Calculated properties

[MGGAC] rhombohedral BaTiO3, -2.4% uniaxial deformation along [1-100], cell otherwise fixed: theoretical E_g = 2.74 eV; vs measured: unstrained BaTiO3 (tetragonal, P4mm): band gap 3.3 eV
[r2SCANh] Ag2ZnSiSe2S2 in C2: V/N = 22.4 Å³ per atom
[PET-OMat-S (machine-learned potential)] Sc3Ni2Zn in P4/mmm, #123, (100) biaxial strain, ε_∥ = +2.4%, ε_⊥ = 0: frequency of the lowest Γ-point optical mode (negative values denote imaginary frequencies) = 83.19 cm⁻¹
[DFT-HSE06] Rb3NbSe3Te in R3m: E_f = -1.16 eV/atom
[DFT-PBEsol] Lu2Zn2AsSbO2 in P4mm, #99: B_0 = 81 GPa
[MS2] TlAlPAs in R3m, #160: hole eff. mass (directional harmonic avg.) = 0.112 mₑ
[SCAN+rVV10] thortveitite-type Sc2Si2O7: E_f = -3.55 eV/atom
[r2SCAN+D3(BJ)-ATM] Cd2ZrO4 in Pbam: frequency of the lowest Γ-point optical mode (negative values denote imaginary frequencies) = 71.49 cm⁻¹, direction-averaged optical dielectric constant = 4.782, static refractive index n(0) averaged over directions = 2.187
[DFT-PBEsol] Cd4BeS4Se in R3m, #160: Debye characteristic temperature from elastic data = 212.3 K
[DFT (LDA)] V3Al in P4/mmm, #123: theoretical E_g = 0.00 eV; vs measured: V3Al (phase not stated): band gap 0 eV (a metal, no gap)
[DFT-HSE06] Al4PN2Sb in P-4m2, #115: V/N = 16.0 Å³ per atom
[DFT-PBEsol] Sb3AlNAs3 in Cm, #8 (remark: without LO-TO splitting): highest optical phonon frequency at Γ = 663 cm⁻¹
[vdW-DF-C09] CuSiSO2 in Pmc21: DOS within ~0.2 eV of E_F = 0.456 states/eV per atom
[r2SCAN+D3(BJ)-ATM+SOC] TlHgRhI6 in P312: V/N = 38.5 Å³ per atom
[DFT-HSE06] Fr2RbBiF6 in Fm-3m, #225: unit-cell parameter a = 9.947 angstrom, D_calc = 5.766 g/cm³, avg. NN distance r_NN = 2.558 angstrom, average F nearest-neighbor distance = 2.259 angstrom
[WC] Ba2Mg in I4/mmm: DOS within ~0.2 eV of E_F = 1.247 states/eV per atom, average Fermi velocity = 3.307 10⁵ m/s